Q: What does r2SCAN give for V_N + H near the Si2N2O/Si(001) interface (located in Si, interface 1 at a distance of 0.2 Å) (remark: one site in one model; one charge is only metastable; the defect moves or rebonds away from this site; includes a wider rearrangement of the stack; the same calculation in HSE06 missed its lab check)?
A: The E(+1/0) − EV, with EV of Si is -0.78 eV.

Task: estimate the HSE06 ΔSCF on r²SCAN+rVV10 geometries result for a C atom (bonded to O and 2 C; one of 2 alike) of intact adsorbed acetylacetone (enol) on amorphous HfO2 surface with F at an areal density of 6.7 atoms/nm² (coverage 0.84 × 10¹⁴ cm⁻²) (remark: its lab check passed, but had no case like this; one small patch, and a learned potential made the glass; the surface is metastable, as it has a lower form; less sure, as electrons probably drifted into a level that the hole pulls down).
Answer: EB(C 1s) (adsorbate-free surface E_vac = 0, calibrated to one experimental line) 293.82 eV

Q: What does HSE06 give for the O–Sc complex (O_i–Sc_Si) in 4H-carborundum (4H polytype, charge 0, spin 1/2, on the quasi-cubic site of Si, about Cs symmetry, nucleus: Sc with 1 O at 2.03 Å and 5 C at 2.08 to 2.77 Å, part of the defect, 2.42 Å from the atom with the most spin) (remark: not checked against measurements)?
A: The ⁴⁵Sc quadrupolar coupling constant CQ is -40.7 MHz and the EFG asymmetry (Vxx − Vyy)/Vzz is 0.43.

Task: estimate the r²SCAN-D4//ωB97X-D3(BJ) result for the exchange reaction GaH2F(g) + AlH3(g) → GaH3(g) + AlH2F(g) (remark: not checked against measurements).
Answer: ΔH of reaction at 298 K -85.9 kJ mol⁻¹

Q: What does r²SCAN+rVV10 give for the reaction Cl* + H* → HCl(g) (recombinative desorption) at neighbouring atoms of two dimers in one row (Si-Cl and Si-H) on H-precovered Si0.25Ge0.75(001)-(2×1), reaction site excepted (periodic surface cell, 2.51 nm²) (remark: not checked against measurements; one random arrangement of the alloy)?
A: The reaction energy to the separated products is 3.19 eV, the pre-desorption reaction energy (to adsorbed products) is 2.97 eV and the desorption energy E_des (gaseous product) is 0.22 eV.

Task: estimate the r²SCAN ΔSCF result for the vacancy–Si complex (V_Sb–Si_Sb) in GaSb (gallium(III) antimonide) (charge +2, atom: Ga with 1 Si at 2.39 Å and 2 Sb at 2.64 Å, 2.4 Å from the defect) (remark: such values missed their lab check, which had only other elements; one k-point can split like atoms by about 0.3 eV).
Answer: Ga 2p initial-state CLS vs. defect-free bulk 0.59 eV

Task: estimate the optB88-vdW//rev-vdW-DF2 result for the reaction Ir(CH2CHCHCH2)Cp(g) + 31/10 N2H4(g) → Ir(s) + 31/5 HCN(g) + 3 H2(g) + 14/5 CH4(g) (remark: this method missed its lab check, putting depositions too far uphill).
Answer: reaction energy without zero-point or thermal corrections 1.96 eV, reaction free energy at 200 °C with each gas at 1 bar -4.92 eV, reaction free energy at 300 °C with each gas at 1 bar -6.09 eV and reaction free energy at 400 °C with each gas at 1 bar -7.26 eV

Q: What does r²SCAN-D4/SMD//B3LYP-D4 give for Si–Si bond scission by HF2⁻ in water for the silicon model cluster SiH(SiH3)2–SiH3 (no further explicit waters, etchant at 1 mol/L, direct path with no adduct) (remark: this method missed its lab check; the change with temperature is unreliable; B3LYP-D4 and ωB97M-V disagree, so the saddle may be misplaced; a lower path may exist; with so few waters the barrier may be far off)?
A: The log₁₀(k_TST/s⁻¹) per bond (80 °C, [etchant] = 1 M) is -0.9.

Task: estimate the r²SCAN+rVV10 result for a single Au adatom on graphene under 1.5% of biaxial tension.
Answer: nearest-neighbour distance to C at the preferred adsorption site 2.33 Å, height h at the preferred adsorption site, above the top atom of the clean surface 2.44 Å, Bader charge in the most favourable adsorption site -0.07 e and adatom local spin magnetic moment, magnitude, by Hirshfeld analysis at the energetically most favorable site 0.77 Bohr magnetons

Task: estimate the optB88-vdW//rev-vdW-DF2 result for an adlayer of NiCp on Ni/Si-terminated NiSi(010) (axes b < a < c) (cell cross-section 1.73 nm^2) (remark: not checked against measurements; a forced packing, past saturation).
Answer: E_form per adsorbate (mean, 4.6 nm⁻², reference states Ni(s), CH4(g), H2(g)) 5.26 eV and E_form per adsorbate (mean, 5.2 nm⁻², reference states Ni(s), CH4(g), H2(g)) 5.71 eV

Task: estimate the r²SCAN-D4/SMD//B3LYP-D4 result for the aqueous oxidation of the Si-Si bond of SiH2(NH2)-SiH3 (a cluster model of silicon-rich nitride) by H2O2 (3 further explicit waters, etchant at 1 mol/L, multistep oxidation) (remark: this method missed its lab check; no saddle was found, so a constrained structure stands in for it).
Answer: Gibbs free energy of the first transition state (Si-O bond formation) relative to the separated reactants at 25 °C 49.7 kJ mol⁻¹

Q: What does PBEsol on r²SCAN+rVV10 geometries give for an anatase-type TiO2–ZrO2 superlattice with (100) stacking (3+1 cation planes per period, unconstrained cell, P21/m, ideal anatase parent axes) (remark: not checked against measurements)?
A: The average Born effective charge of O along the a axis is -3.11 e, the mean Born effective charge Z*bb of O is -3.05 e and the mean Born effective charge Z*cc of O is -2.74 e.

Task: estimate the r2SCAN result for an O atom (bonded to 2 Ga and 1 Zn; 3.01 Å from the defect) at interstitial H (charge -1; as a hydroxyl; nearest metals Zn at 2.2 Å, Ga at 2.2 Å, In at 2.7 Å, Zn at 2.8 Å and Ga at 3.1 Å) in amorphous In-Ga-Zn-O (In:Ga:Zn = 1:2:1) (remark: such values missed their lab check; a learned potential made the glass; metals trap two of the electrons, and in HSE06 such forms are almost never as stable as charge +1).
Answer: ¹⁷O quadrupole coupling constant (C_Q) 3.15 MHz and electric-field-gradient (EFG) asymmetry η 0.34

Q: What does r2SCAN give for a vacancy of O next to interstitial H in theta-Al2O3 (C2/m) (charge +1, at a 3-fold site of O, Cs symmetry, atom: the defect's H, with 3 Al as neighbours) (remark: the H fills the vacancy)?
A: The on-site IFC along the stiffest principal axis (rest of the lattice fixed) is 8.59 eV/Å², the on-site IFC (intermediate axis, other atoms fixed) is 2.90 eV/Å², the on-site force constant along the softest direction (all other atoms fixed) is 2.81 eV/Å² and the decrease in harmonic zero-point energy on replacing hydrogen with deuterium is 59 meV.

Task: estimate the PBEsol on r²SCAN geometries result for Cd on Ti's site in Ti2N (P42/mnm) (remark: not checked against measurements).
Answer: Cd impurity formation energy, referenced to bulk Cd and bulk Ti 4.16 eV

Task: estimate the PBEsol result for monoclinic (P21/c) Hf0.75Zr0.25O2 with Y on 12.5% of the cation sites and compensating vacancies on 3.12% of the O sites (stress-free, one quasi-random Hf21Zr7Y4O62 cell).
Answer: short lattice constant of the pseudocubic cell 5.153 Å, middle pseudocubic lattice parameter 5.200 Å and largest pseudocubic lattice parameter 5.306 Å

Task: estimate the HSE06 on r²SCAN geometries result for a Zn atom (with a share of the trapped electrons; neighbours O at 1.92, 2.00 and 2.16 Å; nearest metal In at 2.63 Å; 1.57 Å from the defect) at an O vacancy with one H 4.1 Å away (charge -1; as H on metal; the missing O was bonded to 2 In and 2 Zn; the metals nearest to the vacant site are Zn at 1.6 Å, In at 1.8 Å, In at 2.5 Å, In at 3.1 Å and Zn at 3.3 Å) in amorphous ternary oxide containing indium and zinc in a mole ratio of 1 to 1 (remark: such values missed their lab check; a learned potential made the glass; metals trap two of the electrons, and in HSE06 such forms are almost never as stable as charge +1; the sign means little, as η is near 1).
Answer: ⁶⁷Zn C_Q 21.4 MHz and electric-field-gradient (EFG) asymmetry η 0.85

Q: What does r²SCAN on HSE06 geometries give for the Si–Li complex (Si_Ga–Li_Ga) in GaN (gallium mononitride) (charge +1, spin 1, about C1 symmetry, nucleus: Ga with 4 N at 1.93 to 1.95 Å, 1.95 Å from the atom with the most spin)?
A: The e²qQ/h for ⁶⁹Ga is 11.7 MHz and the integrated spin magnetization in the atom's Voronoi volume is -0.006 electrons.

Task: estimate the r²SCAN on HSE06 geometries result for Ti on Hf's site next to Y on Hf's site in HfZrO4 (Pc) (polar orthorhombic phase, Hf and Zr in alternate (001) planes, charge 0, spin 1/2, about C1 symmetry, nucleus: O with 2 Hf at 2.06 to 2.13 Å and 1 Zr at 2.18 Å, 2.7 Å from the atom with the most spin) (remark: a lower, rearranged state exists).
Answer: ¹⁷O CQ 0.80 MHz and integrated spin magnetization in the atom's Voronoi volume 0.051 electrons

Q: What does r²SCAN+rVV10//rev-vdW-DF2 give for the reaction SiH4* → SiH3* + H* on Ni-terminated δ-Ni2Si(100) (axes b < a < c) precovered with 13.4 Si per nm² (cell cross-section 1.05 nm^2) (remark: the same calculation in rev-vdW-DF2 missed its lab check on clean surfaces' barriers; the surface itself rearranges; it binds differently on the clean surface)?
A: The coverage-induced shift of the transition-state energy from its clean-surface value, both relative to the gas phase is 2.00 eV.

Q: What does LAK on r²SCAN geometries give for an O atom (bonded to 3 Ga; 2.80 Å from the defect) at interstitial H (charge +1; as a hydroxyl; nearest metals Ga at 2.5 Å, Ga at 2.5 Å, Ga at 2.8 Å, Ga at 2.9 Å and Ga at 3.2 Å) in Ga2O3 in the amorphous state (remark: such values missed their lab check; a learned potential made the glass; includes a lasting rearrangement of the glass)?
A: The ¹⁷O quadrupole coupling constant (C_Q) is -3.74 MHz.

Q: What does HSE06-D3(BJ) on r²SCAN+rVV10 geometries give for bilayer Al2Se3 in the α-In2Se3 structure with oppositely polarized layers (tetrahedral sides inward, AcBbA BcCaB stacking) (stacking sequence read from the bottom up, capital letters denote anions) (remark: not checked against measurements)?
A: The potential step (top vacuum minus bottom vacuum) is 6.4 mV.

Task: estimate the ωB97X-D3(BJ) result for an intermediate of the gas-phase ligand exchange RhF6 + SiCl4 → RhClF5 + SiCl3F (quartet, whose only reacting bonds are the old Rh-F and the new Si-F).
Answer: entropy change from the isolated reactants at 298 K and 1 bar -102.6 J/(mol K), Hirshfeld charge of the first reactant fragment -0.28 e and fragment spin population of reactant 1 2.03

Task: estimate the PBEsol ΔSCF on HSE06 geometries result for a Si atom (bonded to 3 Si at 2.35 to 2.40 Å; 2.1 Å from the defect's centre; 7.6 Å into the Si from the other interface) at a Si vacancy (charge -1; spin moment 1 μB; 7.5 Å into the Si from the interface) in a stack of pseudomorphic Si0.75Ge0.25/Si(001) (remark: atoms' shifts narrowly missed their lab check; one small model of the interface; the frozen core made Si's shifts 12% too large in test molecules).
Answer: Si 2p ΔBE, initial-state part (with defect minus without, same atom) -0.39 eV

Q: What does RPBE on rescaled r²SCAN geometries give for a freestanding 1.13 nm (112) film of NbAs (niobium monoarsenide) (#109) (asymmetric slab of 10 atomic layers, ordered Cl adlayer (3.2 atoms/nm²) on the Nb-terminated top surface) (remark: not checked against measurements)?
A: The E_ads per Cl atom (vs. ½ Cl2, negative = exothermic, ZPE excluded) is -2.83 eV.

Task: estimate the r²SCAN+rVV10 result for Sn-doped m-HfO2 (P21/c), 6.25 cat% Sn (epitaxial constraint: polar phase (001), biaxial strain 0%, orientation of lowest energy for this phase, 1 SQS, Hf30Sn2O64).
Answer: β 98.5 deg, cell volume per cation 34.03 Å³ and average in-plane normal stress, (σ1 + σ2)/2, tension positive -0.4 GPa

Task: estimate the DD-r²SCAN result for the Cu–Al complex (Cu_i–Al_Si) in α-quartz silicon(IV) oxide (#154) (lowest-energy configuration for each charge state) (remark: not checked against measurements).
Answer: V_rel (q = 0) 20.9 Å³, rate of change of formation energy with (001) in-plane biaxial tensile strain at charge 0 -103 meV/%, strain derivative of the defect formation energy for uniaxial stress along [100] (tensile strain positive), charge state 0, minimum over defect orientations -55 meV/% and strain derivative of the defect formation energy for uniaxial stress along [100] (tensile strain positive), charge state 0, maximum over defect orientations -31 meV/%

Task: estimate the LC-ωPBE-D3(BJ)/SMD//B3LYP-D4 result for the aqueous-phase reaction of Ge(OH)3-OH with HF and H3O⁺ that breaks the Ge–O bond (reactants plus 3 explicit H2O, preformed etchant complex conc. 1 M, associative mechanism) (remark: this method missed its lab check).
Answer: Gibbs free energy barrier at 25 °C (largest rise from the reactants or any preceding minimum) 39.1 kJ mol⁻¹ and log₁₀(k_TST/s⁻¹) per bond (25 °C, [preassociated etchant] = 1 M) 6.0

Q: What does r2SCAN give for Mo5Si3 (pentamolybdenum trisilicide) (#140) (structure type W5Si3, tensile axis ∥ [001], other σij = 0) (remark: past the first instability in r2SCAN)?
A: The separation of the neighboring molybdenum atoms pulled apart most under tensile loading to 25% strain is 3.059 Å, the separation of the neighboring molybdenum atoms pulled apart most under tensile loading to 27.5% strain is 3.120 Å, the separation of the neighboring molybdenum atoms pulled apart most under tensile loading to 30% strain is 3.181 Å, the separation of the neighboring molybdenum atoms pulled apart most under tensile loading to 32.5% strain is 3.242 Å, the separation of the neighboring molybdenum atoms pulled apart most under tensile loading to 35% strain is 3.304 Å and the separation of the neighboring molybdenum atoms pulled apart most under tensile loading to 37.5% strain is 3.365 Å.

Q: What does HSE06 on r²SCAN geometries give for an O vacancy holding one H (charge 0; as H on metal; the missing O was bonded to 3 Ga; nearest metals Ga at 1.6 Å, Ga at 2.0 Å, Ga at 2.1 Å, Zn at 3.2 Å and Zn at 3.3 Å) in amorphous Ga-Zn oxide (Ga:Zn = 1:1) (remark: not checked against measurements; a learned potential made the glass; it may ionize in a larger cell; this form is never the stable one in HSE06)?
A: The root-mean-square width of the entire electron spin resonance spectrum arising from indium, gallium and hydrogen hyperfine interactions is 79.6 mT, the square root of the second central moment of the full EPR spectrum due to In, Ga and H hyperfine interactions without the nucleus contributing most is 42.0 mT and the spin participation ratio (as a fraction of a cell of about 160 atoms) is 0.048.

Q: What does LAK on r²SCAN geometries give for an O atom (bonded to 4 Zn at 1.93 to 2.08 Å) in amorphous ternary oxide containing gallium and zinc in a mole ratio of 1 to 5 (non-defective cell, melt-quench realization 6) (remark: such values missed their lab check; a learned potential made the glass)?
A: The ¹⁷O quadrupole coupling constant (C_Q) is -1.97 MHz.

Q: What does RPBE//rev-vdW-DF2 give for the dissociation of adsorbed CH3OH into CH2OH* and H* on Ru(0001) bearing 2.9 trimethylenemethane per nm² (1.02 nm² cell, tmm: trimethylenemethane) (remark: not checked against measurements)?
A: The ΔrE for separately adsorbed species is 1.38 eV.